Ta2AsP (space group Imm2); r2SCAN+rVV10; density of states within about 0.2 eV of the Fermi level 0.128 states/eV per atom
TaSiGe2 (space group P-4m2); revPBE; density of states within about 0.2 eV of the Fermi level 0.787 states/eV per atom; mean Fermi velocity 3.213 10⁵ m/s
ZnGa2SiO6 (space group P4/mmm); DFT-PBE; density of states within about 0.2 eV of the Fermi level 0.311 states/eV per atom
In4Sn (space group C2/m), +1.5% biaxial strain in the (001) plane, other dimensions held; DFT-PBE; density of states within about 0.2 eV of the Fermi level 0.477 states/eV per atom; mean in-plane stress, positive in tension 1.240 GPa
Ta2NbN3 (space group P-6), +1% isotropic strain within the (10-10) plane; DFT-PBEsol (remark: doubtful: the average over energy may be far from the value at the Fermi level itself, and can even change the other way); density of states within about 0.2 eV of the Fermi level 0.109 states/eV per atom
Co5Cu (space group P-62m), +3.6% uniaxial strain parallel to [1-100]; DFT-PBEsol; density of states within about 0.2 eV of the Fermi level 0.764 states/eV per atom; spin polarisation near the Fermi level -60.31 %; largest spin moment on one atom 1.706 μB; energy relative to the unstrained cell 9.986 meV/atom
Nb2V3Mo3 (space group Pmm2); DFT (LDA); density of states within about 0.2 eV of the Fermi level 1.020 states/eV per atom
Nb2Zr2N3 (space group I4/mmm), +3.6% uniaxial strain along [110], other dimensions held; LDA (VWN); density of states within about 0.2 eV of the Fermi level 0.481 states/eV per atom
ordered In0.75Ga0.25Bi (space group Pmm2), -1.2% isotropic strain within the (100) plane; DFT-PBEsol; density of states within about 0.2 eV of the Fermi level 0.289 states/eV per atom; energy relative to the unstrained cell 1.073 meV/atom; mean in-plane stress, positive in tension -0.483 GPa
Bi2S3 (space group R-3m); DFT (LDA); density of states within about 0.2 eV of the Fermi level 0.241 states/eV per atom
Ti2P2As3Br3 (space group Cm); PBE+D3(BJ); density of states within about 0.2 eV of the Fermi level 0.499 states/eV per atom
ordered ZrSi0.5Ge0.5 (space group Pmmm); LAK; density of states within about 0.2 eV of the Fermi level 0.352 states/eV per atom
MoSi2-type Hf2Cu (space group I4/mmm); DFT-PBE; density of states within about 0.2 eV of the Fermi level 0.512 states/eV per atom; mean Fermi velocity 3.840 10⁵ m/s
Ti2PtCu (space group P4/mmm); SCAN; density of states within about 0.2 eV of the Fermi level 1.029 states/eV per atom; mean Fermi velocity 2.923 10⁵ m/s
hcp Al; rSCAN; density of states within about 0.2 eV of the Fermi level 0.383 states/eV per atom; mean Fermi velocity 15.40 10⁵ m/s
Ti3Co3Ge2Si (space group P-6); DFT-PBE; density of states within about 0.2 eV of the Fermi level 0.769 states/eV per atom